Crystal & Space group & Case & Theory & Remark & A(¹⁸¹Ta) principal component (smallest in magnitude) [MHz] & Intermediate-magnitude principal value of the ¹⁸¹Ta hyperfine coupling tensor [MHz] & ¹⁸¹Ta A-tensor principal component with the largest absolute value [MHz] \\
\hline
baddeleyite (O₂Zr) & - & Ta-Y pair (TaZr–YZr), charge +1, spin 1/2, about C1 symmetry, nucleus: Ta with 7 O at 1.91 to 2.23 Å, part of the defect, 3.71 Å from the atom with the most spin & HSE06 & transition-metal guests' couplings missed their lab check; the PAW potential made test molecules' isotropic parts too large; the isotropic part lacks core polarization; in a test radical the isotropic part was over 25% off the all-electron value & -2.62 & -3.09 & -3.35 \\
3C-GaP & - & Ta-for-Ga substitution (TaGa), charge 0, spin 1, about Td symmetry, nucleus: Ta with 4 P at 2.42 to 2.43 Å, part of the defect and with the most spin & HSE06 & transition-metal guests' couplings missed their lab check; much of the isotropic part may be the PAW potential's error; the PAW potential made test molecules' isotropic parts too large; the orbital term is left out, and may be large; the isotropic part lacks core polarization; in a test radical the isotropic part was over 25% off the all-electron value & -145 & -145 & -145 \\
monoclinic HfO2 & P21/c & Ta on Hf's site next to Y on Hf's site, charge +1, spin 1/2, about C1 symmetry, nucleus: Ta with 7 O at 1.90 to 2.20 Å, part of the defect, 3.71 Å from the atom with the most spin & HSE06 & transition-metal guests' couplings missed their lab check; the PAW potential made test molecules' isotropic parts too large; the isotropic part lacks core polarization; in a test radical the isotropic part was over 25% off the all-electron value & -1.86 & -2.29 & -2.49 \\